DFT results

Calculations on a substrate-free TiO2 film (tetragonal rutile, P42/mnm) with (101) orientation and 6 layers of cations (at -2% biaxial strain, bare) with HSE06 on r²SCAN+rVV10 geometries (remark: not checked against measurements; these methods wrongly put other TiO2 phases below rutile) yield an energy relative to the bulk rutile (P42/mnm) phase without strain of 314.4 meV per cation and an energy of the equally strained crystal that it was cut from relative to the bulk rutile (P42/mnm) phase without strain of 28.0 meV per cation.